Relaxed structures from a DFT study of interstitial H at the Ga core of the 30° Shockley partial in GaSb (F-43m)

They can include metastable forms and reference structures, such as a clean host or a free molecule. Learned potentials proposed many of the starting structures, and made any amorphous part.

The defect in the dipole's cell (Ga288HSb288, charge -1), relaxed in r2SCAN:
577
Lattice="23.1983 -21.2788 1.0439 21.9976 21.2788 -0.9209 0 0 17.3492" pbc="T T T"
Sb 13.517 10.187 -0.388
Ga 31.075 11.061 -0.313
Sb 18.605 6.64 -0.197
Sb 26.131 6.619 -0.164
Ga 21.116 7.514 -0.162
Ga 28.627 7.497 -0.223
Sb 28.592 10.15 -0.226
Sb 21.085 10.168 -0.174
Ga 23.591 11.046 -0.169
Ga 16.041 11.076 -0.244
Sb 16.053 13.737 -0.185
Ga 26.09 14.585 -0.162
Ga 18.673 3.987 -0.127
Ga 26.205 3.965 -0.108
Sb 23.59 13.702 -0.129
Ga 18.58 14.607 -0.144
Sb 26.119 17.241 -0.083
Ga 23.83 0.428 0.048
Sb 18.646 17.262 -0.02
Ga 21.166 18.147 -0.022
Sb 14.018 -0.481 0.148
Ga 16.461 0.452 0.056
Ga 14.035 -3.144 0.303
Ga 29.056 -3.105 0.251
Sb 34.036 -3.969 0.405
Ga 11.608 -6.829 0.501
Sb 11.627 -4.216 0.509
Sb 9.078 -7.585 0.642
Ga 34.194 -6.626 0.553
Ga 6.606 -3.133 0.773
Sb 6.65 -0.454 0.935
Ga 4.213 0.477 1.048
Sb 44.591 -0.463 1.185
Ga 42.11 0.435 1.258
Sb 4.566 3.119 1.306
Ga 7.12 3.99 1.375
Sb 36.978 -0.393 1.48
Sb 7.18 6.651 1.477
Ga 37.317 4.047 1.619
Sb 37.354 6.688 1.661
Ga 9.717 7.508 1.69
Sb 12.36 3.047 1.83
Sb 34.825 3.232 1.827
Ga 32.363 7.557 1.797
Sb 32.341 10.198 1.826
Ga 12.264 11.117 1.754
Ga 14.867 3.981 1.947
Sb 14.812 6.639 1.861
Sb 29.889 6.627 1.935
Sb 17.309 10.181 1.935
Sb 10.368 -0.675 2.004
Ga 29.954 3.97 1.999
Sb 22.374 6.623 2.015
Ga 17.33 7.524 1.956
Ga 24.877 7.501 2.005
Sb 24.842 10.155 1.995
Ga 27.341 11.033 1.951
Ga 19.825 11.06 1.992
Sb 19.833 13.717 2.03
Sb 27.331 13.685 1.986
Sb 32.547 -0.441 2.127
Sb 19.942 3.091 2.065
Sb 27.467 3.082 2.062
Ga 22.445 3.97 2.076
Ga 22.344 14.595 2.051
Sb 22.401 17.253 2.138
Ga 24.906 18.147 2.115
Sb 25.132 -0.457 2.207
Ga 20.096 0.443 2.239
Ga 27.628 0.427 2.162
Sb 17.609 -0.449 2.286
Ga 12.735 0.44 2.261
Sb 20.258 -18.174 2.385
Ga 22.759 -17.272 2.35
Sb 22.829 -14.615 2.429
Ga 25.339 -13.729 2.44
Ga 22.825 -6.643 2.437
Sb 22.763 -3.989 2.367
Ga 17.75 -3.103 2.393
Ga 25.265 -3.109 2.37
Ga 17.846 -13.711 2.495
Sb 17.85 -11.06 2.521
Sb 25.363 -11.071 2.471
Ga 20.348 -10.178 2.472
Ga 27.878 -10.19 2.517
Sb 20.324 -7.525 2.454
Sb 27.87 -7.53 2.49
Ga 15.311 -6.663 2.535
Sb 15.27 -4.008 2.481
Sb 30.33 -3.98 2.477
Ga 30.386 -6.641 2.573
Ga 10.335 -3.264 2.614
Ga 32.84 -3.063 2.556
Ga 34.841 0.717 2.644
Sb 32.947 -11.092 2.682
Ga 12.848 -10.224 2.661
Sb 12.832 -7.581 2.694
Sb 35.519 -7.486 2.746
Ga 7.824 -6.716 2.827
Sb 38.013 -3.869 2.84
Sb 7.841 -4.073 2.887
Ga 38.041 -6.512 3.014
Ga 8.111 0.452 2.994
Ga 40.548 -3.185 3.22
Sb 3.05 -0.462 3.221
Ga 0.575 0.449 3.288
Sb 40.918 -0.516 3.419
Sb 8.432 3.068 3.529
Ga 38.468 0.374 3.571
Sb 38.542 3.076 3.733
Ga 36.111 7.557 3.846
Ga 10.998 3.888 3.921
Sb 10.996 6.578 3.891
Sb 13.521 10.184 3.949
Ga 33.627 4.173 3.991
Sb 33.589 6.78 3.983
Ga 13.517 7.507 4.004
Ga 31.092 11.051 4.021
Sb 18.599 6.631 4.141
Ga 28.637 7.511 4.11
Sb 28.598 10.163 4.109
Ga 16.043 11.075 4.093
Sb 16.061 13.735 4.12
Sb 16.151 3.092 4.159
Sb 31.212 3.084 4.154
Ga 18.666 3.976 4.213
Ga 26.208 3.965 4.226
Sb 26.142 6.621 4.17
Ga 21.111 7.51 4.176
Sb 21.086 10.166 4.161
Ga 23.594 11.047 4.168
Sb 23.603 13.705 4.204
Ga 18.585 14.595 4.214
Ga 26.106 14.591 4.173
Ga 31.29 0.4 4.3
Sb 23.714 3.085 4.254
Sb 18.661 17.249 4.313
Sb 26.159 17.251 4.25
Ga 21.168 18.146 4.33
Sb 21.393 -0.45 4.393
Sb 28.813 -0.459 4.386
Ga 16.292 0.447 4.425
Ga 23.88 0.434 4.369
Sb 23.997 -18.165 4.511
Ga 26.517 -17.264 4.526
Ga 21.505 -3.103 4.526
Sb 13.791 -0.476 4.543
Ga 19.019 -17.275 4.572
Sb 19.082 -14.617 4.644
Sb 26.593 -14.607 4.613
Ga 21.58 -13.727 4.607
Sb 21.595 -11.069 4.638
Ga 24.101 -10.186 4.636
Sb 24.083 -7.53 4.616
Ga 26.593 -6.653 4.643
Ga 19.072 -6.645 4.625
Sb 19.014 -3.992 4.559
Sb 26.529 -3.998 4.565
Ga 14.006 -3.125 4.644
Ga 29.033 -3.105 4.606
Ga 29.117 -13.725 4.678
Sb 29.155 -11.061 4.699
Ga 16.603 -10.183 4.701
Sb 16.58 -7.533 4.689
Sb 14.118 -11.088 4.796
Ga 31.682 -10.176 4.82
Sb 31.699 -7.501 4.763
Ga 11.544 -6.653 4.848
Sb 34.285 -3.876 4.753
Ga 34.221 -6.557 4.851
Sb 11.52 -3.982 4.861
Sb 9.07 -7.579 4.979
Ga 6.668 -3.145 5.104
Ga 36.924 -3.128 5.134
Sb 6.918 -0.479 5.211
Ga 34.91 0.697 5.157
Ga 4.418 0.451 5.337
Sb 44.52 -0.463 5.562
Ga 42.04 0.44 5.638
Sb 4.595 3.109 5.631
Sb 37.174 -0.498 5.705
Ga 7.136 3.982 5.692
Sb 7.191 6.646 5.801
Ga 37.347 4.056 5.914
Sb 37.363 6.694 5.991
Ga 9.723 7.505 6.019
Sb 34.878 3.193 6.075
Ga 12.259 11.109 6.086
Sb 12.321 3.027 6.186
Sb 14.8 6.621 6.204
Ga 32.352 7.575 6.185
Sb 32.337 10.211 6.187
Ga 14.847 3.955 6.292
Ga 29.942 3.976 6.301
Sb 22.377 6.624 6.35
Sb 29.881 6.633 6.275
Ga 17.323 7.508 6.295
Ga 24.879 7.5 6.337
Sb 17.311 10.166 6.267
Sb 24.841 10.153 6.332
Ga 19.829 11.043 6.331
Ga 27.34 11.028 6.291
Sb 27.324 13.679 6.331
Sb 32.755 -0.383 6.405
Sb 19.948 3.093 6.4
Sb 27.457 3.084 6.404
Ga 22.449 3.971 6.412
Sb 19.851 13.698 6.368
Ga 22.358 14.59 6.385
Ga 24.926 18.153 6.442
Ga 20.122 0.444 6.535
Ga 27.578 0.43 6.544
Sb 22.425 17.248 6.469
Sb 17.642 -0.454 6.556
Sb 25.097 -0.459 6.573
Sb 20.248 -18.171 6.726
Ga 22.754 -17.269 6.692
Sb 22.758 -3.99 6.711
Ga 17.751 -3.106 6.715
Ga 25.259 -3.111 6.713
Sb 22.826 -14.612 6.769
Ga 17.854 -13.708 6.827
Ga 25.335 -13.718 6.78
Sb 25.368 -11.061 6.808
Ga 20.349 -10.177 6.813
Sb 20.322 -7.524 6.798
Sb 27.886 -7.517 6.825
Ga 22.822 -6.644 6.779
Sb 15.271 -4.012 6.8
Sb 30.382 -3.956 6.793
Ga 32.908 -3.023 6.827
Ga 12.567 0.423 6.763
Sb 17.852 -11.058 6.861
Ga 27.885 -10.178 6.856
Ga 15.317 -6.665 6.86
Ga 30.407 -6.622 6.9
Sb 32.945 -11.095 7.017
Ga 12.847 -10.225 6.962
Sb 12.836 -7.585 6.958
Sb 35.477 -7.492 7.071
Ga 10.304 -3.26 7.141
Ga 7.817 -6.728 7.173
Ga 38.014 -6.645 7.333
Sb 7.816 -4.088 7.263
Sb 38.053 -3.984 7.402
Ga 40.597 -3.126 7.524
Sb 3.115 -0.455 7.483
Ga 7.938 0.478 7.501
Ga 0.64 0.453 7.566
Sb 10.29 -0.668 7.754
Sb 40.77 -0.457 7.798
Ga 38.277 0.473 7.934
Sb 8.393 3.091 7.885
Sb 38.513 3.135 8.08
Sb 10.985 6.584 8.233
Ga 36.108 7.562 8.179
Ga 10.976 3.898 8.271
Ga 33.646 4.003 8.295
Sb 33.625 6.661 8.304
Ga 13.51 7.507 8.341
Sb 13.517 10.184 8.284
Sb 28.592 10.15 8.449
Ga 16.047 11.052 8.425
Ga 31.073 11.063 8.364
Ga 31.412 0.466 8.548
Sb 16.17 3.088 8.495
Sb 31.179 3.111 8.48
Ga 18.673 3.985 8.549
Sb 18.606 6.637 8.48
Sb 26.13 6.62 8.51
Ga 21.118 7.51 8.515
Ga 28.626 7.498 8.452
Sb 21.087 10.164 8.505
Ga 23.594 11.044 8.508
Sb 16.072 13.712 8.457
Sb 23.593 13.7 8.549
Ga 18.595 14.593 8.535
Ga 26.093 14.584 8.515
Sb 23.708 3.083 8.594
Ga 26.203 3.967 8.566
Sb 26.123 17.24 8.598
Sb 18.668 17.252 8.628
Sb 21.337 -0.451 8.743
Sb 28.914 -0.45 8.683
Ga 23.828 0.43 8.721
Ga 16.462 0.451 8.731
Ga 21.187 18.148 8.651
Sb 24.012 -18.163 8.839
Sb 14.018 -0.481 8.823
Ga 19.018 -17.273 8.915
Ga 26.531 -17.265 8.851
Sb 26.6 -14.608 8.94
Ga 21.578 -13.726 8.947
Sb 18.994 -3.989 8.898
Sb 26.553 -3.987 8.894
Ga 21.485 -3.103 8.862
Ga 29.07 -3.101 8.925
Sb 19.077 -14.614 8.984
Ga 29.126 -13.734 9.008
Sb 21.6 -11.068 8.976
Sb 29.158 -11.067 9.034
Ga 16.59 -10.187 9.038
Ga 24.106 -10.182 8.974
Sb 16.562 -7.535 9.03
Sb 24.093 -7.526 8.952
Ga 19.056 -6.644 8.964
Ga 26.604 -6.644 8.976
Ga 14.034 -3.144 8.978
Sb 14.093 -11.067 9.132
Sb 31.694 -7.5 9.102
Sb 34.227 -3.875 9.097
Ga 31.682 -10.177 9.156
Ga 11.607 -6.829 9.176
Ga 34.217 -6.561 9.201
Sb 11.626 -4.215 9.184
Sb 9.077 -7.584 9.317
Ga 6.609 -3.133 9.452
Ga 36.782 -3.036 9.555
Sb 6.652 -0.455 9.612
Ga 4.216 0.478 9.725
Sb 44.603 -0.462 9.856
Ga 42.125 0.44 9.919
Sb 4.566 3.12 9.981
Ga 7.121 3.989 10.049
Sb 36.948 -0.396 10.078
Sb 7.179 6.65 10.151
Ga 37.319 4.052 10.29
Sb 37.352 6.691 10.329
Ga 9.716 7.503 10.364
Ga 12.257 11.103 10.425
Sb 12.36 3.046 10.504
Sb 34.835 3.212 10.497
Sb 14.812 6.637 10.535
Ga 32.362 7.557 10.474
Sb 32.34 10.197 10.502
Ga 14.867 3.979 10.622
Sb 29.888 6.627 10.61
Ga 17.331 7.521 10.633
Sb 17.31 10.179 10.613
Ga 27.342 11.032 10.627
Sb 10.369 -0.675 10.681
Sb 19.942 3.091 10.741
Sb 27.464 3.084 10.736
Ga 29.952 3.97 10.676
Sb 22.375 6.622 10.692
Ga 24.877 7.5 10.681
Sb 24.843 10.154 10.672
Ga 19.826 11.055 10.669
Sb 19.835 13.713 10.713
Sb 27.333 13.684 10.663
Ga 22.347 14.594 10.728
Sb 32.523 -0.442 10.803
Ga 27.623 0.43 10.836
Ga 22.446 3.969 10.752
Sb 22.397 17.252 10.82
Ga 24.904 18.147 10.794
Sb 25.129 -0.456 10.879
Ga 12.736 0.439 10.936
Ga 20.096 0.443 10.914
Ga 22.765 -17.27 11.023
Sb 22.757 -3.99 11.035
Ga 25.256 -3.109 11.032
Sb 17.609 -0.449 10.961
Sb 20.264 -18.171 11.056
Sb 22.831 -14.614 11.104
Ga 25.341 -13.727 11.114
Sb 25.366 -11.069 11.145
Ga 20.347 -10.179 11.146
Sb 20.323 -7.526 11.128
Ga 22.824 -6.644 11.11
Sb 30.352 -3.979 11.139
Ga 17.749 -3.103 11.068
Ga 17.846 -13.712 11.168
Sb 17.849 -11.061 11.194
Ga 27.882 -10.188 11.19
Sb 27.874 -7.529 11.161
Ga 15.311 -6.663 11.21
Ga 30.391 -6.638 11.243
Sb 15.269 -4.008 11.156
Ga 32.871 -3.06 11.206
Ga 12.847 -10.223 11.335
Ga 10.337 -3.264 11.291
Ga 34.819 0.696 11.33
Sb 32.941 -11.096 11.356
Sb 12.832 -7.581 11.368
Sb 35.477 -7.498 11.411
Ga 7.825 -6.716 11.504
Sb 7.843 -4.073 11.565
Ga 38.015 -6.655 11.655
Sb 38.072 -3.997 11.684
Ga 8.112 0.452 11.67
Ga 40.616 -3.13 11.845
Sb 3.049 -0.462 11.897
Ga 0.574 0.449 11.965
Sb 40.895 -0.473 12.072
Ga 38.429 0.393 12.181
Sb 8.432 3.068 12.204
Sb 38.545 3.087 12.398
Ga 36.109 7.556 12.518
Ga 10.998 3.887 12.596
Sb 10.995 6.576 12.566
Sb 13.515 10.182 12.624
Ga 33.629 4.157 12.66
Sb 33.59 6.767 12.654
Ga 13.515 7.505 12.677
Ga 31.093 11.051 12.696
Sb 16.151 3.092 12.835
Sb 31.21 3.078 12.828
Sb 18.598 6.632 12.819
Sb 26.143 6.62 12.846
Ga 28.637 7.51 12.786
Sb 21.086 10.165 12.839
Sb 28.599 10.162 12.785
Ga 23.594 11.047 12.844
Ga 16.037 11.072 12.769
Sb 16.047 13.738 12.813
Ga 26.106 14.591 12.849
Sb 23.715 3.084 12.93
Ga 18.666 3.976 12.89
Ga 26.208 3.964 12.902
Ga 21.111 7.509 12.852
Sb 23.602 13.705 12.882
Ga 18.574 14.602 12.886
Sb 26.157 17.251 12.928
Ga 23.88 0.433 13.044
Ga 31.284 0.394 12.99
Sb 18.616 17.261 12.996
Ga 21.142 18.147 13.002
Sb 21.393 -0.452 13.068
Sb 28.805 -0.46 13.057
Ga 16.293 0.447 13.1
Sb 23.997 -18.165 13.187
Ga 19.024 -17.272 13.244
Ga 26.517 -17.264 13.201
Sb 19.014 -3.993 13.233
Sb 26.514 -4.002 13.223
Ga 21.505 -3.104 13.199
Ga 29.011 -3.108 13.25
Sb 13.792 -0.476 13.218
Sb 19.083 -14.615 13.317
Sb 26.593 -14.607 13.287
Ga 21.581 -13.726 13.281
Sb 21.594 -11.069 13.312
Ga 24.1 -10.187 13.309
Sb 24.081 -7.532 13.289
Ga 26.591 -6.657 13.313
Ga 19.072 -6.646 13.299
Ga 14.008 -3.125 13.32
Ga 29.116 -13.726 13.353
Sb 29.154 -11.062 13.374
Ga 16.602 -10.184 13.374
Sb 16.579 -7.535 13.364
Sb 31.696 -7.501 13.437
Sb 34.253 -3.868 13.445
Sb 14.116 -11.089 13.469
Ga 31.681 -10.177 13.497
Ga 11.546 -6.654 13.523
Ga 34.216 -6.551 13.536
Sb 11.523 -3.983 13.537
Sb 9.072 -7.579 13.654
Ga 6.667 -3.145 13.781
Ga 34.911 0.67 13.841
Ga 36.863 -3.092 13.863
Sb 6.916 -0.478 13.887
Ga 4.414 0.45 14.014
Sb 44.506 -0.462 14.233
Ga 42.024 0.44 14.317
Sb 4.593 3.108 14.307
Sb 37.203 -0.47 14.359
Ga 7.134 3.979 14.367
Sb 7.189 6.643 14.476
Ga 37.344 4.055 14.583
Sb 34.877 3.176 14.745
Sb 37.36 6.693 14.663
Ga 9.721 7.501 14.694
Ga 12.254 11.101 14.763
Sb 12.321 3.028 14.862
Sb 14.798 6.623 14.879
Sb 29.882 6.631 14.95
Ga 32.355 7.57 14.855
Sb 17.304 10.177 14.948
Sb 32.339 10.207 14.86
Ga 14.847 3.957 14.967
Ga 29.943 3.974 14.976
Sb 22.377 6.624 15.025
Ga 17.32 7.516 14.969
Ga 24.88 7.5 15.013
Sb 24.841 10.153 15.007
Ga 27.34 11.028 14.966
Ga 19.824 11.05 15.003
Sb 19.84 13.707 15.042
Sb 27.325 13.679 15.006
Sb 32.751 -0.413 15.081
Sb 19.949 3.092 15.076
Sb 27.459 3.081 15.078
Ga 22.45 3.97 15.087
Ga 22.35 14.594 15.057
Sb 22.406 17.251 15.141
Ga 24.913 18.153 15.113
Sb 17.643 -0.454 15.232
Sb 25.097 -0.461 15.248
Ga 20.124 0.443 15.21
Ga 27.578 0.426 15.221
Sb 20.244 -18.17 15.401
Ga 22.75 -17.271 15.367
Sb 22.823 -14.614 15.444
Sb 22.759 -3.992 15.384
Sb 30.31 -3.975 15.439
Ga 17.754 -3.107 15.391
Ga 25.26 -3.113 15.383
Ga 12.567 0.423 15.437
Ga 17.852 -13.71 15.501
Ga 25.332 -13.723 15.454
Sb 17.851 -11.06 15.535
Sb 25.361 -11.066 15.482
Ga 20.348 -10.178 15.487
Ga 27.878 -10.187 15.53
Sb 20.321 -7.525 15.472
Sb 27.874 -7.529 15.499
Ga 15.318 -6.666 15.535
Ga 22.822 -6.645 15.453
Sb 15.274 -4.013 15.475
Ga 32.813 -3.064 15.509
Ga 12.849 -10.228 15.637
Sb 12.837 -7.587 15.633
Ga 30.391 -6.636 15.573
Sb 32.94 -11.1 15.693
Sb 35.459 -7.503 15.752
Ga 7.818 -6.728 15.847
Ga 10.305 -3.26 15.815
Sb 7.817 -4.088 15.937
Ga 37.985 -6.648 16.035
Sb 38.02 -3.987 16.087
Ga 40.564 -3.107 16.23
Sb 3.105 -0.454 16.157
Ga 0.626 0.449 16.243
Ga 7.937 0.479 16.175
H 35.667 -1.623 16.257
Sb 10.29 -0.667 16.426
Sb 40.748 -0.441 16.481
Sb 8.393 3.091 16.56
Ga 38.253 0.497 16.651
Sb 38.514 3.154 16.752
Ga 10.976 3.9 16.946
Sb 10.984 6.585 16.908
Ga 36.111 7.558 16.856
Ga 33.645 4.002 16.964
Sb 33.626 6.66 16.975
Ga 13.509 7.511 17.016
Ga 31.421 0.459 17.224
Sb 16.17 3.089 17.17
Sb 31.181 3.106 17.153
Sb 23.71 3.081 17.27
Ga 36.232 -2.545 17.431
Sb 21.339 -0.452 17.419
Sb 28.919 -0.453 17.358
Sb 24.006 -18.167 17.515
Ga 26.525 -17.27 17.526
Ga 21.491 -3.104 17.539
Ga 19.019 -17.266 17.592
Sb 26.594 -14.614 17.615
Ga 21.578 -13.724 17.622
Ga 24.105 -10.183 17.649
Sb 24.09 -7.527 17.627
Ga 19.057 -6.644 17.639
Sb 18.998 -3.989 17.574
Sb 26.544 -3.989 17.572
Sb 19.079 -14.609 17.66
Ga 29.119 -13.744 17.684
Sb 21.6 -11.067 17.65
Sb 29.145 -11.08 17.71
Ga 16.591 -10.188 17.713
Sb 16.563 -7.535 17.705
Ga 26.601 -6.646 17.652
Sb 14.094 -11.07 17.808
Ga 31.666 -10.196 17.835
Sb 31.669 -7.526 17.779
